Computed values

| Compound | Symmetry | Functional | Remark | Energy of mixing from AgBC4N4 and AgBC4P4 in the P-43m structure [meV/atom] |
|---|---|---|---|---|
| AgBC₄PN₃ | R3m, rhombohedral | HSE06 | doubtful: the cell and its end members may not have kept one structure | -24.28 |
| AgBC4P3N | R3m | r²SCAN | doubtful: the cell and its end members may not have kept one structure | -23.35 |